* TmWB4 (space group Pbam): HSE06 volume 10.3 Å³/atom
* cubic ScZrPd6 (space group Fm-3m, cubic), spin-orbit: if heavy: phonons alone in r2SCAN, at 300 K phonon-limited resistivity at 300 K in r2SCAN, with any correction for spin-orbit coupling 5.58 μΩ cm, mean free path of electrons at 300 K in r2SCAN, with any correction for spin-orbit coupling 45.2 nm
* triclinic Sc7Sb9S24 (space group P1, triclinic): r2SCANh calculated band gap 1.99 eV
* (10-1)-oriented monoclinic Cs2Zn3SnTe6 surface (space group C2/c, monoclinic): r2SCAN+rVV10 (remark: perhaps lowered by a distortion) surface energy 0.35 J/m2
* orthorhombic Li2BaTe2 (space group Pnma, orthorhombic): Meep, on r2SCAN with the gap of HSE06 efficiency of a flat lens's zone at 532 nm 65 %
* TlScSe2 (space group R-3m), temperature: 300: Boltzmann equation in r2SCAN mean lattice thermal conductivity at 300 K by the Boltzmann equation in r2SCAN 1.34 W/(m K), lattice thermal conductivity in its worst direction at 300 K by the Boltzmann equation in r2SCAN 0.88 W/(m K), ratio of the best direction's lattice thermal conductivity to the worst's at 300 K by the Boltzmann equation in r2SCAN 1.78, mean width of the phonons, as a share of their frequency, at 300 K by the Boltzmann equation in r2SCAN 5.50 %, share of the lattice thermal conductivity that is tunnelling between modes at 300 K by the Boltzmann equation in r2SCAN 7.00 %
* hexagonal RbCuSe (space group P6_3/mmc, hexagonal): r2SCAN+rVV10 shear modulus 25 GPa, Young's modulus 63 GPa
* triclinic RuAs4 (space group P-1, triclinic): HSE06 calculated least direct gap 1.44 eV